DFT results

- AlGaAs2O8 (I-4m2, tetragonal): LDA directional harmonic mean hole mass ⟨1/m_h*⟩⁻¹ 1.671 m0